[r2SCAN] MgV2Te4 [C2/m]: mean distance from the Te site to its first shell of neighbours = 2.842 Å
[PBEsol] Cs2PbZn2Te4 [C2/m]: mean distance from the Te site to its first shell of neighbours = 2.701 Å
[r²SCAN+D3(BJ)] α-As2Te3 [C2/m]: mean distance from the Te site to its first shell of neighbours = 2.784 Å
[r2SCAN] Pb2Sn2HgTe5 [Cm]: mean distance from the Te site to its first shell of neighbours = 3.195 Å